| Compound | Functional | Remark | Site-to-site standard deviation of the filled Kohn-Sham H level, q = -1 [eV] |
|---|---|---|---|
| hydrogen interstitial (H_i) in a-InGaZnO4 quenched at a rate of 3 K/ps | DD-PBE0 | a learned potential made the glass; leaves out levels buried in the valence band | 0.18 |